First-principles data

Formula	System	Functional	Remark	Result
wurtzite GaN with Sr on 8.33% of the cation sites and Zr on 8.33% of the cation sites	stress-free, one quasi-random Ga40Sr4Zr4N48 cell	r2SCAN+rVV10	-	average Bader charge per Ga atom 1.64 e; average Bader charge per Sr atom 1.45 e; average Bader charge per Zr atom 2.31 e; average Bader charge per N atom -1.68 e
Be-Sn co-doped wurtzite GaN with 8.33% Be and 8.33% Sn on the cation sites	stress-free, one quasi-random Ga40Be4Sn4N48 cell	r2SCAN+rVV10	-	average Bader charge per Ga atom 1.66 e; average Bader charge per Be atom 1.73 e; average Bader charge per Sn atom 2.04 e; average Bader charge per N atom -1.70 e
wurtzite GaN with Sc on 8.33% of the cation sites	(0001) film at 0% biaxial strain, one quasi-random Ga44Sc4N48 cell	r2SCAN+rVV10	-	average Bader charge per Ga atom 1.66 e; average Bader charge per Sc atom 1.90 e; average Bader charge per N atom -1.68 e
GaN in the flat-layer P6_3/mmc-type hexagonal structure (planarity imposed), with Ca on 33.3% and Ta on 16.7% of cation sites	stress-free, one quasi-random Ga24Ca16Ta8N48 cell	r2SCAN+rVV10	-	average Bader charge per Ga atom 1.62 e; average Bader charge per Ta atom 2.51 e; average Bader charge per Ca atom 1.44 e; average Bader charge per N atom -1.71 e
wurtzite GaN doped with 8.33% B on the cation sites	(0001) film at 0% biaxial strain, one quasi-random Ga44B4N48 cell	r2SCAN+rVV10	-	average Bader charge per Ga atom 1.66 e; average Bader charge per B atom 2.20 e; average Bader charge per N atom -1.71 e
layered hexagonal GaN alloyed with Sc (41.7% of the cation sublattice), flat layers imposed	clamped to the wurtzite phase's (0001) plane at +2% biaxial strain, one quasi-random Ga28Sc20N48 cell	r2SCAN+rVV10	-	average Bader charge per Ga atom 1.67 e; average Bader charge per Sc atom 1.88 e; average Bader charge per N atom -1.76 e
layered hexagonal GaN alloyed with Sc (50% of the cation sublattice), flat layers imposed	clamped to the wurtzite phase's (0001) plane at 0% biaxial strain, one quasi-random Ga24Sc24N48 cell	r2SCAN+rVV10	-	average Bader charge per Ga atom 1.67 e; average Bader charge per Sc atom 1.87 e; average Bader charge per N atom -1.77 e
layered hexagonal (held flat) GaN with La on 8.33% of the cation sites	clamped to the wurtzite phase's (0001) plane at -2% biaxial strain, one quasi-random Ga44La4N48 cell	r2SCAN+rVV10	-	average Bader charge per Ga atom 1.63 e; average Bader charge per La atom 1.87 e; average Bader charge per N atom -1.65 e
ZrO₂ (polar orthorhombic Pca2₁) doped with Ga on 6.25% of the cation sublattice and charge-balanced by vacancies on 1.56% of O sites	(111) film at +3% biaxial strain, one quasi-random Zr30Ga2O63 cell	r2SCAN+rVV10	the polar phase is strongly distorted	average Bader charge per Ga atom 2.00 e; average Bader charge per Zr atom 2.69 e; average Bader charge per O atom -1.34 e
zirconium-doped, cation-deficient GaN, hexagonal BN-like polymorph with planarity enforced, 18.8% dopant and 6.25% compensating vacancies on cation sites	stress-free, one quasi-random Ga36Zr9N48 cell	r2SCAN+rVV10	-	average Bader charge per Ga atom 1.68 e; average Bader charge per Zr atom 2.33 e; average Bader charge per N atom -1.70 e
wurtzite GaN doped with 33.3% Y on the cation sites	(0001) film at 0% biaxial strain, one quasi-random Ga32Y16N48 cell	r2SCAN+rVV10	-	average Bader charge per Ga atom 1.61 e; average Bader charge per Y atom 1.98 e; average Bader charge per N atom -1.74 e
layered hexagonal Ga₀.₇₅Sc₀.₂₅N alloyed with Al (8.33% of the cation sublattice), flat layers imposed	stress-free, one quasi-random Ga32Sc12Al4N48 cell	r2SCAN+rVV10	-	average Bader charge per Ga atom 1.68 e; average Bader charge per Al atom 2.51 e; average Bader charge per Sc atom 1.90 e; average Bader charge per N atom -1.81 e
wurtzite GaN doped with 16.7% Lu on the cation sites	(0001) film at 0% biaxial strain, one quasi-random Ga40Lu8N48 cell	r2SCAN+rVV10	-	average Bader charge per Ga atom 1.65 e; average Bader charge per Lu atom 1.96 e; average Bader charge per N atom -1.70 e
layered hexagonal GaN alloyed with Sc (16.7% of the cation sublattice), flat layers imposed	clamped to the wurtzite phase's (0001) plane at 0% biaxial strain, one quasi-random Ga40Sc8N48 cell	r2SCAN+rVV10	-	average Bader charge per Ga atom 1.69 e; average Bader charge per Sc atom 1.89 e; average Bader charge per N atom -1.72 e
random zinc-blende Ga0.25In0.75As alloy	-	r²SCAN	-	average net Bader charge of Ga 0.77 e; average net Bader charge of In 0.84 e; average net Bader charge of As -0.82 e
wurtzite GaN doped with 16.7% La on the cation sites	(0001) film at +2% biaxial strain, one quasi-random Ga40La8N48 cell	r2SCAN+rVV10	-	average Bader charge per Ga atom 1.62 e; average Bader charge per La atom 1.87 e; average Bader charge per N atom -1.66 e